Simulation summary

Ti2.2Mn0.8AlC [Pm-3m], random alloy by r2SCAN -> average Ti–C bond length 2.08 angstrom, average Mn–C bond length 2.01 angstrom
Y2PtS(001) surface [Cmcm, #63], outermost layer Y2PtS, subsurface Y2PtS by r2SCAN -> Pt surface-atom displacement along the outward normal, referenced to the slab center 0.01 angstrom, S surface-atom displacement along the outward normal, referenced to the slab center -0.03 angstrom
scheelite-type zirconium silicate, F_O center by r2SCAN with HSE06 band edges (remark: further charges may be stable) -> ZPL energy for hole capture by the 0 charge state 4.76 eV, Franck–Condon relaxation energy on hole trapping by the 0 charge state 0.87 eV, average vibrational quantum for hole capture by a center of charge 0 82 meV, lower limit of the Huang-Rhys parameter for hole capture at q = 0 10.7, ΔE_b (classical, nonradiative hole capture, q = 0) 4.34 eV, photoluminescence peak energy for radiative recombination of a valence-band hole with the defect in charge state 0 3.89 eV
AgSnO(PO4) [C2/c], (100) surface, ending in O over O and AgSnOP, from the bulk band edges by r2SCAN -> ionization potential 6.28 eV